Computed values

1. (001)-oriented polar orthorhombic Hf₀.₅Zr₀.₅O₂ (space group Pca2_1) between short-circuited titanium-terminated TiN(111) electrodes, 8 cation planes thick, ordered alloy, rock-salt TiN strained to fit the film, abrupt single-domain model, polarization counted from cubic fluorite, with 1/2 H added for each outermost cation at its top interface, polarized toward the top interface, planes counted from the interface that the polarization points away from: r2SCAN+rVV10 (remark: not checked against measurements) LDOS at EF (cation plane 7) 0.014 per eV per cation, LDOS at EF (cation plane 8) 0.23 per eV per cation
2. shorted metal-ferroelectric-metal structure of Pca2_1 Hf₀.₅Zr₀.₅O₂(001) with Mo(110) as top and bottom electrodes, 8 cation planes thick, ordered alloy, bcc Mo strained to fit the film, abrupt single-domain model, polarization counted from cubic fluorite, with Zn in place of all the outermost cations and 1 O removed for each outermost cation at its top interface, polarized toward the top interface, planes counted from the interface that the polarization points away from: r2SCAN+rVV10 (remark: not checked against measurements; the film became distorted at an interface) LDOS at EF (cation plane 7) 0.010 per eV per cation, LDOS at EF (cation plane 8) 0.075 per eV per cation
3. w-AlN(0001) capacitor (Pt(111) electrodes, shorted, V = 0), 8 cation planes thick, fcc Pt strained to fit the film, abrupt single-domain model, with 1/3 H added for each outermost cation at its top interface, polarized away from the top interface, planes counted from the interface that the polarization points away from: r2SCAN+rVV10 (remark: not checked against measurements; an electrode reconstructed) LDOS at EF (cation plane 7) 0.0046 per eV per cation, LDOS at EF (cation plane 8) 0.0095 per eV per cation